First-principles data

rev-vdW-DF2 run on single Mg atom on freestanding pristine monolayer NbS2 in the 1H phase, at the highest point of the minimum-energy path through the sheet finished: distance of the atom from the monolayer mid-plane = 0.91 Å, Mg Bader charge = 1.62 e, Hirshfeld magnetic moment of Mg = 0.00 Bohr magnetons, net spin moment = 0 Bohr magnetons, d_min(Mg–S) = 2.29 Å, d_min(Mg–Nb) = 2.74 Å
r2SCAN+rVV10 run on K single atom + V_S(top) + V_S(bottom), nearest pair, in free-standing 1T-SnS2 monolayer, at the highest point of the minimum-energy path through the sheet (remark: the highest hop lies on one face, not in the crossing) finished: distance of the atom from the monolayer mid-plane = 2.88 Å, K Bader charge = 0.88 e, Hirshfeld magnetic moment of K = 0.06 Bohr magnetons, net spin moment = 1 Bohr magnetons, d_min(K–S) = 3.16 Å, d_min(K–Sn) = 3.69 Å